DFT results

r2SCAN ΔSCF on r2SCAN+rVV10 geometries predicts that a surface Ni atom (bonded to 4 Si, and to Cl of the adsorbate; 0.1 Å above the adsorbate-free surface's top heavy atom) beside reacted PCl3 (split into Cl2P (on Ni and Si) and Cl (on Si)) on clean (010) face of orthorhombic NiSi (Pnma, shortest axis b) (coverage = 0.89/nm2) (remark: its lab check passed, but had no case like this; the thin slab distorts; the surface is metastable, as it has a lower form; other products may be lower) has a Ni 2p3/2 BE shift from the substrate signal of -0.89 eV, an initial-state Ni 2p3/2 chemical shift referenced to the substrate signal of -0.88 eV and a final-state contribution to the Ni 2p3/2 core-level shift relative to the substrate peak of -0.01 eV.